Calculated properties

* rutile TiO2 (space group P42/mnm), Ru on Ti's site, charge +2, spin 1, about C2 symmetry, nucleus: Ti with 6 O at 1.89 to 2.13 Å, 3.66 Å from the atom with the most spin, mean of 2 alike: HSE06 (remark: not checked against measurements; the sign means little, as η is near 1) quadrupole coupling constant eQV_zz/h for titanium-47 25.3 MHz, asymmetry parameter of the electric-field-gradient (EFG) tensor 0.95
* 4H-SiC, defect pair of substitutional Ti on the Si site and substitutional O on the C site (Ti_Si–O_C), 4H polytype, charge +1, spin 1/2, on the hexagonal site of C and the quasi-cubic site of Si, about Cs symmetry, nucleus: Ti with 3 C at 2.00 to 2.14 Å and 1 O at 2.13 Å, part of the defect and with the most spin: DD-PBE0 on HSE06 geometries (remark: not checked against measurements) quadrupole coupling constant eQV_zz/h for titanium-47 -27.3 MHz
* tetragonal SrTiO3 (space group I4/mcm), vanadium (V, which isn't a vacancy) on Ti's site, charge -1, spin 1, about C1 symmetry, nucleus: Ti with 6 O at 1.84 to 2.04 Å, 3.85 Å from the atom with the most spin: r²SCAN on HSE06 geometries (remark: not checked against measurements; some of the distortion may be the host's own) quadrupole coupling constant eQV_zz/h for titanium-47 -10.8 MHz